Simulation summary

Task: estimate the r²SCAN+rVV10 result for hydroxylated monoclinic ZrO2(-111), with 4.5 bridging OH per nm², after adsorbing 6.0 HCl per nm² (1.33 nm² cell) (remark: a rebuilt layer, which a real surface needn't reach).
Answer: shift of the vacuum level from the unmodified surface (against the potential deep in the slab) 1.67 eV

Q: What does r²SCAN+rVV10 give for initially adsorbate-free anatase TiO2(101) with 3.4 × 10¹⁴ O atoms/cm² replaced, 2 Cl for each O (lateral cell area of 1.16 nm²)?
A: The shift of the vacuum level from the unmodified surface (against the potential deep in the slab) is 1.25 eV.

Q: What does RPBE//r²SCAN+rVV10 give for F-bearing a-SiO2 + 1.4 HF(ads)/nm² in a rearranged geometry (lateral cell area of 1.45 nm²) (remark: a rebuilt layer, which a real surface needn't reach; one patch of a glass that a learned potential made)?
A: The shift of the vacuum level from the unmodified surface (against the potential deep in the slab) is -0.06 eV.

Q: What does rev-vdW-DF2//r²SCAN+rVV10 give for OH-covered amorphous HfO2 (6.7 nm⁻²) at a HF coverage of 3.3 nm⁻² (lateral cell area of 1.20 nm²) (remark: a rebuilt layer, which a real surface needn't reach; one patch of a glass that a learned potential made)?
A: The shift of the vacuum level from the unmodified surface (against the potential deep in the slab) is 0.47 eV.

Q: What does HSE06//r²SCAN+rVV10 give for a rearranged form of amorphous Si3N4 with NH2 and NH, after adsorbing 0.9 HCl per nm² (1.16 nm² cell) (remark: a rebuilt layer, which a real surface needn't reach; one patch of a glass that a learned potential made)?
A: The shift of the vacuum level from the unmodified surface (against the potential deep in the slab) is -0.03 eV.

Task: estimate the RPBE//r²SCAN+rVV10 result for pristine AlN(10-10) after adsorption of 1.1 HBr/nm² (lateral cell area of 0.93 nm²).
Answer: shift of the vacuum level from the unmodified surface (against the potential deep in the slab) 0.59 eV

Task: estimate the RPBE//r²SCAN+rVV10 result for the clean surface of amorphous InGaZnO4 following hydrogen adsorption to a coverage of 12.0 atoms/nm² (lateral cell area of 1.16 nm²) (remark: a rebuilt layer, which a real surface needn't reach; one patch of a glass that a learned potential made).
Answer: shift of the vacuum level from the unmodified surface (against the potential deep in the slab) -0.76 eV

Task: estimate the r²SCAN+rVV10 result for initially clean Si(100)-p(2×2) with buckled dimers after adsorption of 8.5 Br atoms per nm² (lateral cell area of 1.18 nm²) (remark: a rebuilt layer, which a real surface needn't reach; this method missed its lab check on level shifts).
Answer: shift of the vacuum level from the unmodified surface (against the potential deep in the slab) 0.44 eV

Q: What does rev-vdW-DF2//r²SCAN+rVV10 give for hydroxylated bixbyite Y2O3(111), with 3.1 bridging OH per nm², after replacing 3.1 OH per nm² by Cl (lateral cell area of 1.94 nm²)?
A: The shift of the vacuum level from the unmodified surface (against the potential deep in the slab) is 1.70 eV.

Q: What does rev-vdW-DF2//r²SCAN+rVV10 give for Cl-substituted rutile SnO2(110) (initially bare, 4.7 O/nm² replaced, 2 Cl per O) (lateral cell area of 1.29 nm²) (remark: sensitive to the slab's thickness)?
A: The shift of the vacuum level from the unmodified surface (against the potential deep in the slab) is -0.17 eV.

Q: What does r²SCAN+rVV10 give for initially bare Si0.5Ge0.5(100), with buckled dimers (p(2×2)), after adsorbing 9.8 Br per nm² (1.23 nm² cell) (remark: a rebuilt layer, which a real surface needn't reach; one random arrangement of the alloy; this method missed its lab check on level shifts)?
A: The shift of the vacuum level from the unmodified surface (against the potential deep in the slab) is 0.13 eV.

Q: What does HSE06//r²SCAN+rVV10 give for the clean GaN(10-10) surface after uptake of 2.0 F atoms/nm² (lateral cell area of 0.99 nm²)?
A: The shift of the vacuum level from the unmodified surface (against the potential deep in the slab) is 1.25 eV.

Q: What does HSE06//r²SCAN+rVV10 give for the clean InP(110) surface after uptake of 12.2 Cl atoms/nm² (lateral cell area of 1.47 nm²) (remark: a rebuilt layer, which a real surface needn't reach; r2SCAN+rVV10 missed its lab check on level shifts)?
A: The shift of the vacuum level from the unmodified surface (against the potential deep in the slab) is 1.66 eV.

Task: estimate the HSE06//r²SCAN+rVV10 result for H-adsorbed β-Ga2O3(010) (rearranged, initially bare, 7.3 atoms/nm²) (lateral cell area of 1.37 nm²) (remark: a rebuilt layer, which a real surface needn't reach).
Answer: shift of the vacuum level from the unmodified surface (against the potential deep in the slab) -1.65 eV

Q: What does rev-vdW-DF2//r²SCAN+rVV10 give for hydroxylated bixbyite In2O3(111), with 3.4 bridging OH per nm², after replacing 2.3 OH per nm² by Cl (lateral cell area of 1.78 nm²)?
A: The shift of the vacuum level from the unmodified surface (against the potential deep in the slab) is 1.24 eV.

Q: What does rev-vdW-DF2//r²SCAN+rVV10 give for fluorinated MgO(111), with 13.1 bridging F per nm², after replacing 4.4 O per nm² by 2 F each (0.92 nm² cell) (remark: a rebuilt layer, which a real surface needn't reach)?
A: The shift of the vacuum level from the unmodified surface (against the potential deep in the slab) is 0.25 eV.

Q: What does rev-vdW-DF2//r²SCAN+rVV10 give for hydroxylated wurtzite ZnO(0001) with 5.6 bridging OH per nm², after replacing 0.9 OH per nm² by F (lateral cell area of 1.08 nm²) (remark: the polar slab has an unscreened field)?
A: The shift of the vacuum level from the unmodified surface (against the potential deep in the slab) is 0.42 eV.

Task: estimate the RPBE//r²SCAN+rVV10 result for a rearranged model of amorphous Al2O3 with OH termination in which fluorine replaces 0.9 OH groups per square nanometer (lateral cell area of 1.11 nm²) (remark: one patch of a glass that a learned potential made).
Answer: shift of the vacuum level from the unmodified surface (against the potential deep in the slab) 0.17 eV

Q: What does HSE06//r²SCAN+rVV10 give for initially bare Ge(100), with buckled dimers (p(2×2)), after adsorbing 1.6 HCl per nm² (1.28 nm² cell) (remark: r2SCAN+rVV10 missed its lab check on level shifts)?
A: The shift of the vacuum level from the unmodified surface (against the potential deep in the slab) is 0.56 eV.

Q: What does rev-vdW-DF2//r²SCAN+rVV10 give for 4H-SiC(0001), with one H on each top Si atom, after adsorbing 2.0 H per nm² (lateral cell area of 0.98 nm²) (remark: a rebuilt layer, which a real surface needn't reach; on the hexagonally stacked one of this polytype's two terraces; r2SCAN+rVV10 missed its lab check on level shifts)?
A: The shift of the vacuum level from the unmodified surface (against the potential deep in the slab) is -0.07 eV.